First-principles data

TiCrTc2 [No. 225]; DFT-PBEsol; formation energy -0.25 eV/atom
PbTa2O6 [No. 166]; r2SCANh; formation energy -2.77 eV/atom
InAs7Se12 [No. 7]; r2SCAN+rVV10; formation energy -0.17 eV/atom
Cs2RbH3 [No. 164]; DFT-r2SCAN; formation energy -0.26 eV/atom